Computed values

At the SOGGA level, a thin (100)-oriented layer of Rb2MgHF3 (about 10 Å thick ({100} on the underlying tetragonal axes), with Cs for the outermost Rb) shows a VBM depth below vacuum of 4.1 eV.
According to MS1, Cs2MgCl4 [I4/mmm] has an enthalpy of formation of -2.1 eV/atom.
According to PET-OMat-S (machine-learned potential), K3In2Br5 [I4/mmm] has a volume per atom of 38 Å³/atom.
At the r²SCAN-L level, Ni5SnSe2 [Fmmm] shows a mean density of states in a window of roughly ±0.4 eV centred on E_F of 0.610 states/eV per atom.
According to DFT-PBEsol, a Nb-on-Mo substitution (site 3 of 5) in W3Mo5 [Pmm2] (1 in 20) has a mean density of states in a window of roughly ±0.4 eV centred on E_F of 0.559 states/eV per atom.
According to DFT-PBEsol, Cs3RbNi2Bi4 [Amm2] has an enthalpy of formation of -0.2 eV/atom.
At the DFT-r2SCAN level, Zn2TaN3 [Cmc2_1] shows an enthalpy of formation of -0.7 eV/atom.
At the r²SCAN+SOC level, PdRhRu12 [P2/m] shows a mean density of states in a window of roughly ±0.4 eV centred on E_F of 1.061 states/eV per atom.
According to HSE06+D3, a two-dimensional (2D) nanosheet of CaFAt [P4/nmm] (1 layer) has a CBM depth below vacuum of 2.1 eV.
According to DFT-r2SCAN, Ba2In7Al [P-4m2] has a mean density of states in a window of roughly ±0.4 eV centred on E_F of 0.273 states/eV per atom.
At the HISS level, CaLa2Zn3 [P4/mmm] shows a mean density of states in a window of roughly ±0.4 eV centred on E_F of 0.627 states/eV per atom.
At the DFT-PBEsol level, a thin (010)-oriented layer of MgSc3Zn (about 10 Å thick ({001} on the underlying tetragonal axes), with Li for the outermost Sc) shows an E_vac − E_F of 3.2 eV.
At the DFT-r2SCAN level, a thin (110)-oriented layer of Ti3W2Zn (about 9 Å thick, with V for the outermost Ti) (remark: doubtful) shows an E_vac − E_F of 4.7 eV.
According to DFT-HSE06, the (010) Mn2HfWO8 surface [Cmmm] (3.5 Å film) (remark: not the ground state) has a CBM depth below vacuum of 5.4 eV.
At the PET-OMAD-S (machine-learned potential) level, BaTiBi3 [P63/mmc] shows a Hill shear modulus of 15.50 GPa, a Hill-averaged Young's modulus of 41.72 GPa, a stiffness matrix element C11 of 62.54 GPa, a stiffness matrix element C12 of 36.43 GPa, a stiffness matrix element C13 of 37.27 GPa and a stiffness matrix element C33 of 58.48 GPa.
According to DFT-r2SCAN, a neutral S vacancy in Ti4SiC2S [P-6m2] (32-atom cell) has a mean density of states in a window of roughly ±0.4 eV centred on E_F of 0.415 states/eV per atom.
At the vdW-DF-cx level, Ge substituting for In (site 1 of 2) in In2Ga3Al3P8 [Pm] (1 in 4) (remark: doubtful: it includes the strain energy of another functional's geometry) shows an energy of substitution of 1.0 eV.
According to DFT (LDA), a two-dimensional (2D) nanosheet of W2STe3 [Pm] (2 layers) (remark: doubtful) has an E_vac − E_F of 4.5 eV.
According to DFT-r2SCAN, the (100) Ag2InBS4 surface [I-4] (13.9 Å film) has a γ_surf of 0.7 J/m².
According to DFT-PBEsol, the (10-10) cesium hydride surface [P6_3/mmc] (18.6 Å film) has a γ_surf of 0.2 J/m².
According to r²SCAN-L, a Hf-on-Ca substitution in Ca2Pt7GaSi3 [I-4m2] (1 in 4) has a mean density of states in a window of roughly ±0.4 eV centred on E_F of 0.326 states/eV per atom.
At the rev-vdW-DF2 level, Ce6Ge3Br4Cl2 [C2/m] (remark: doubtful: the average over energy may be far from the value at the Fermi level itself, and can even change the other way) shows a mean density of states in a window of roughly ±0.4 eV centred on E_F of 2.901 states/eV per atom.
According to r²SCAN+rVV10, a two-dimensional (2D) nanosheet of NiSeS [R-3m] (1 layer) has an enthalpy of formation of -0.3 eV/atom.
According to MACE-MPA-0 (machine-learned potential), V substituting for Mn in MnIr2Co [P4/mmm] (1 in 8) has an energy of substitution of -0.9 eV.